Simulation summary

compound  system  functional  remark  result
amorphous InGaZnO₄ cooled from the melt at 3 K/ps  Ga atom (with a share of the trapped electrons; neighbours O at 1.86, 1.88 and 2.18 Å; nearest metal Zn at 2.44 Å; 1.67 Å from the defect) at an O vacancy holding one H (charge -1; as H on metal; the missing O was bonded to 1 In, 1 Ga and 2 Zn; nearest metals Ga at 1.7 Å, Zn at 1.9 Å, In at 2.4 Å, Zn at 2.5 Å and Ga at 3.5 Å)  HSE06 on r2SCAN geometries  such values missed their lab check; a learned potential made the glass; it may ionize in a larger cell; metals trap two of the electrons, and in HSE06 such forms are almost never as stable as charge +1  quadrupole coupling C_Q of ⁷¹Ga 33.5 MHz; field-gradient asymmetry η 0.59
glassy Ga₂O₃  Ga atom (bonded to 4 O at 1.80 to 1.94 Å), melt-quench model no. 1, without defects  LAK on r2SCAN geometries  such values missed their lab check; a learned potential made the glass  quadrupole coupling C_Q of ⁷¹Ga -12.4 MHz